DFT results

Fm-3m TiN(100) on R-3m Y2C(0001)
functional: r2SCAN+rVV10
work of separation: 2.11 J/m²
shortest distance across: 2.43 Å
contact potential: -1.11 eV

Cu₂ZnSnSe₄(100) on top of Bi₂OS₂(001)
functional: r2SCAN+rVV10
work of separation: 0.277 J/m²
shortest distance across: 2.20 Å
interface dipole: 0.407 eV